According to r²SCAN, the complex formed by a fluorine dopant on a carbon site and a scandium dopant on a silicon site in 4H-carborundum (4H polytype, charge state 0, C1 symmetry, close to Cs) has a d(F–Si) at the defect of 1.630 angstrom and a total spin moment m_spin of 0 μ_B.